{"compound": "beta-Ga2O3", "space_group": "C2/m, monoclinic", "system": "(Al_Ga + Li_Ga) complex, charge 0, spin 1, on the Ga site with 4 O at a mean 1.84 Å and the Ga site with 6 O at a mean 2.00 Å, about C1 symmetry, nucleus: O with 3 Ga at 1.85 to 2.00 Å, 2.49 Å from the atom with the most spin", "method": "DFT-HSE06", "isotropic ¹⁷O hyperfine coupling a [MHz]": -16.5, "axial ¹⁷O hyperfine coupling b (A∥ = a + 2b) [MHz]": -11.3, "quadrupole coupling eQVzz/h of ¹⁷O [MHz]": 3.54, "field-gradient asymmetry η": 0.09, "net spin on the atom (in its Voronoi cell) [electrons]": 0.127, "net s spin on the atom (in its PAW sphere) [electrons]": 0.005}
{"compound": "monoclinic HfO2", "system": "(Sc_Hf + Si_Hf) complex, charge 0, spin 1/2, about C1 symmetry, nucleus: O with 1 Si at 1.83 Å and 2 Hf at 2.11 Å, 2.48 Å from the atom with the most spin", "method": "r2SCAN on HSE06 geometries", "remark": "a lower, rearranged state exists; in a test radical the isotropic part was over 25% off the all-electron value", "isotropic ¹⁷O hyperfine coupling a [MHz]": -4.23, "axial ¹⁷O hyperfine coupling b (A∥ = a + 2b) [MHz]": -4.17}
{"compound": "alpha-Al2O3", "space_group": "R-3c", "system": "Be on Al's site, charge +1, spin 1, about C1 symmetry, nucleus: O with 4 Al at 1.87 to 2.03 Å, 2.48 Å from the atom with the most spin", "method": "PBEsol on HSE06 geometries", "isotropic ¹⁷O hyperfine coupling a [MHz]": -5.42, "axial ¹⁷O hyperfine coupling b (A∥ = a + 2b) [MHz]": -12.6, "quadrupole coupling eQVzz/h of ¹⁷O [MHz]": -1.08, "net spin on the atom (in its Voronoi cell) [electrons]": 0.156}
{"compound": "monoclinic ZrO2", "system": "Tc_Zr, charge +2, spin 1/2, about C1 symmetry, nucleus: O with 1 Tc at 1.81 Å and 2 Zr at 2.27 to 2.28 Å, 1.81 Å from the atom with the most spin", "method": "DFT-HSE06", "isotropic ¹⁷O hyperfine coupling a [MHz]": 1.05, "axial ¹⁷O hyperfine coupling b (A∥ = a + 2b) [MHz]": -12.9, "quadrupole coupling eQVzz/h of ¹⁷O [MHz]": 5.30, "field-gradient asymmetry η": 0.51, "net spin on the atom (in its Voronoi cell) [electrons]": 0.030, "net p spin on the atom (in its PAW sphere) [electrons]": 0.010}
{"compound": "HfZrO4", "space_group": "Pc", "system": "La on Zr's site next to La on Zr's site, polar orthorhombic phase, Hf and Zr in alternate (001) planes, charge -1, spin 1/2, about C1 symmetry, nucleus: O with 1 O at 2.06 Å, 2 Hf at 2.17 to 2.36 Å and 2 Zr at 2.23 to 2.27 Å, 2.06 Å from the atom with the most spin", "method": "DFT-HSE06", "remark": "this charge is never the stable one", "isotropic ¹⁷O hyperfine coupling a [MHz]": -77.7, "axial ¹⁷O hyperfine coupling b (A∥ = a + 2b) [MHz]": -66.1, "quadrupole coupling eQVzz/h of ¹⁷O [MHz]": -6.35, "field-gradient asymmetry η": 0.22, "net spin on the atom (in its Voronoi cell) [electrons]": 0.404, "net s spin on the atom (in its PAW sphere) [electrons]": 0.012}
{"compound": "cubic Y2O3", "system": "Al_Y, charge -1, spin 1/2, on the Y site with 6 O at a mean 2.28 Å, about C1 symmetry, nucleus: O with 4 Y at 2.22 to 2.31 Å, 4.2 Å from the atom with the most spin", "method": "DD-PBE0 on HSE06 geometries", "isotropic ¹⁷O hyperfine coupling a [MHz]": -18.3, "axial ¹⁷O hyperfine coupling b (A∥ = a + 2b) [MHz]": -3.64, "quadrupole coupling eQVzz/h of ¹⁷O [MHz]": -0.97, "net spin on the atom (in its Voronoi cell) [electrons]": 0.069}
{"compound": "alpha-quartz GeO2", "space_group": "P3121", "system": "F on O's site next to interstitial H, charge +1, spin 1/2, about C1 symmetry, nucleus: O with 2 Ge at 1.75 to 1.76 Å, 1.76 Å from the atom with the most spin", "method": "DFT-HSE06", "remark": "this charge is never the stable one", "isotropic ¹⁷O hyperfine coupling a [MHz]": -41.7, "axial ¹⁷O hyperfine coupling b (A∥ = a + 2b) [MHz]": -20.0, "quadrupole coupling eQVzz/h of ¹⁷O [MHz]": -6.74, "field-gradient asymmetry η": 0.77, "net spin on the atom (in its Voronoi cell) [electrons]": 0.110, "net s spin on the atom (in its PAW sphere) [electrons]": 0.005}
{"compound": "MgO", "space_group": "Fm-3m, cubic", "system": "(F_O + F_O) complex, charge +1, spin 1/2, about D2h symmetry, nucleus: O with 6 Mg at 2.10 Å, 4.77 Å from the atom with the most spin, mean of 2 alike", "method": "PBEsol on HSE06 geometries", "remark": "this charge is never the stable one", "isotropic ¹⁷O hyperfine coupling a [MHz]": -19.2, "axial ¹⁷O hyperfine coupling b (A∥ = a + 2b) [MHz]": -0.22, "quadrupole coupling eQVzz/h of ¹⁷O [MHz]": -0.35, "net spin on the atom (in its Voronoi cell) [electrons]": 0.004}
{"compound": "HfSiO4", "space_group": "I41/amd, tetragonal", "system": "Hf-site vanadium, charge 0, spin 1/2, about D2d symmetry, nucleus: O with 1 Si at 1.63 Å, 1 V at 2.05 Å and 1 Hf at 2.27 Å, 2.05 Å from the atom with the most spin, mean of 4 alike", "method": "DFT-HSE06", "isotropic ¹⁷O hyperfine coupling a [MHz]": 8.41, "axial ¹⁷O hyperfine coupling b (A∥ = a + 2b) [MHz]": -3.50, "net spin on the atom (in its Voronoi cell) [electrons]": 0.010, "net s spin on the atom (in its PAW sphere) [electrons]": -0.001, "net p spin on the atom (in its PAW sphere) [electrons]": 0.001}
{"compound": "rutile TiO2", "space_group": "P42/mnm, tetragonal", "system": "Rh_Ti, charge +1, spin 1, about Cs symmetry, nucleus: O with 2 Ti at 1.95 to 1.96 Å and 1 Rh at 1.99 Å, 1.99 Å from the atom with the most spin", "method": "PBEsol on HSE06 geometries", "isotropic ¹⁷O hyperfine coupling a [MHz]": 1.06, "axial ¹⁷O hyperfine coupling b (A∥ = a + 2b) [MHz]": -2.84, "quadrupole coupling eQVzz/h of ¹⁷O [MHz]": -3.69, "net spin on the atom (in its Voronoi cell) [electrons]": 0.069}
{"compound": "B4 ZnO", "system": "(Cu_Zn + S_O) complex, charge 0, spin 1/2, about Cs symmetry, nucleus: O with 4 Zn at 1.97 to 1.98 Å, 5.4 Å from the atom with the most spin", "method": "DFT-HSE06", "isotropic ¹⁷O hyperfine coupling a [MHz]": -4.04, "axial ¹⁷O hyperfine coupling b (A∥ = a + 2b) [MHz]": -1.16, "net spin on the atom (in its Voronoi cell) [electrons]": 0.007, "net s spin on the atom (in its PAW sphere) [electrons]": 0.001, "net p spin on the atom (in its PAW sphere) [electrons]": 0.005}
{"compound": "cassiterite (SnO2)", "system": "Cr_Sn, charge 0, spin 1, about D2h symmetry, nucleus: O with 3 Sn at 2.05 to 2.06 Å, 3.63 Å from the atom with the most spin, mean of 4 alike", "method": "DD-PBE0 on HSE06 geometries", "isotropic ¹⁷O hyperfine coupling a [MHz]": -0.24, "axial ¹⁷O hyperfine coupling b (A∥ = a + 2b) [MHz]": -0.17, "quadrupole coupling eQVzz/h of ¹⁷O [MHz]": 6.72, "net spin on the atom (in its Voronoi cell) [electrons]": 0.000}
{"compound": "cubic In2O3", "system": "Cd_In, charge 0, spin 1/2, on the In site with 6 O at a mean 2.19 Å, about C2 symmetry, nucleus: O with 1 Cd at 2.14 Å and 3 In at 2.19 to 2.24 Å, with the most spin, mean of 2 alike", "method": "PBEsol on HSE06 geometries", "isotropic ¹⁷O hyperfine coupling a [MHz]": -16.5, "axial ¹⁷O hyperfine coupling b (A∥ = a + 2b) [MHz]": -30.3, "quadrupole coupling eQVzz/h of ¹⁷O [MHz]": -3.81, "net spin on the atom (in its Voronoi cell) [electrons]": 0.193}
{"compound": "tetragonal SrTiO3", "space_group": "I4/mcm", "system": "Tc on Ti's site, charge 0, spin 3/2, about C1 symmetry, nucleus: O with 2 Ti at 1.90 to 2.01 Å and 2 Sr at 2.67 to 2.70 Å, 4.3 Å from the atom with the most spin, mean of 4 alike", "method": "DD-PBE0 on HSE06 geometries", "remark": "some of the distortion may be the host's own", "isotropic ¹⁷O hyperfine coupling a [MHz]": -0.17, "axial ¹⁷O hyperfine coupling b (A∥ = a + 2b) [MHz]": -0.35, "quadrupole coupling eQVzz/h of ¹⁷O [MHz]": -0.96, "net spin on the atom (in its Voronoi cell) [electrons]": 0.005}
{"compound": "sinoite (Si2N2O)", "system": "Co_Si, charge -2, spin 3/2, about C1 symmetry, nucleus: O with 1 Si at 1.56 Å and 1 Co at 1.87 Å, 1.87 Å from the atom with the most spin", "method": "DD-PBE0 on HSE06 geometries", "isotropic ¹⁷O hyperfine coupling a [MHz]": -14.3, "axial ¹⁷O hyperfine coupling b (A∥ = a + 2b) [MHz]": -1.87, "quadrupole coupling eQVzz/h of ¹⁷O [MHz]": -2.54, "net spin on the atom (in its Voronoi cell) [electrons]": 0.069}
{"compound": "zircon-type ZrSiO4", "system": "(v_O + v_O) complex, charge -3, spin 1/2, about C1 symmetry, nucleus: O with 1 Si at 1.70 Å and 2 Zr at 2.10 to 2.20 Å, 3.8 Å from the atom with the most spin", "method": "r2SCAN on HSE06 geometries", "remark": "in a test radical the isotropic part was over 25% off the all-electron value", "isotropic ¹⁷O hyperfine coupling a [MHz]": -16.1, "axial ¹⁷O hyperfine coupling b (A∥ = a + 2b) [MHz]": -1.98}